Simulation summary

cadmium germanium nitride [I-4m2, no. 119] by HISS (remark: without LO-TO splitting) → highest zone-center phonon 1038 cm⁻¹
In2AsSb [P3m1] by DFT (PBEsol) (remark: without LO-TO splitting) → highest zone-center phonon 203 cm⁻¹
SiSSe [C2/m], -4.5% biaxial strain in the (001) plane, other dimensions held by HSE06+D3 (remark: without LO-TO splitting) → highest zone-center phonon 611 cm⁻¹
ordered Si0.5Ge0.375Sn0.125 [Cm, no. 8] by HSE06 hybrid DFT (remark: without LO-TO splitting) → highest zone-center phonon 508 cm⁻¹
Mo5Sc [C2/m, no. 12], biaxially strained by -1.5% in the (001) plane by SevenNet-0 (machine-learned potential) (remark: without LO-TO splitting) → highest zone-center phonon 233 cm⁻¹
CsRbSe2 [Pmc21], on the lattice of CsRbTe2 by r2SCAN meta-GGA (remark: without LO-TO splitting) → highest zone-center phonon 248 cm⁻¹
Sr4N2HCl [R-3m, no. 166] by r2SCAN meta-GGA (remark: without LO-TO splitting) → highest zone-center phonon 776 cm⁻¹
Al3CoIr2Ti3 [P-62m, no. 189] by MACE-MPA-0 (machine-learned potential) (remark: without LO-TO splitting) → highest zone-center phonon 307 cm⁻¹